Pt6Ge3Si (C2/m), Pd substituting for Pt (next to 3 Ge, 5 Pt and 2 Si), 1 in 18 by PET-MAD-S 1.6 (machine-learned potential) → substitution energy -0.1 eV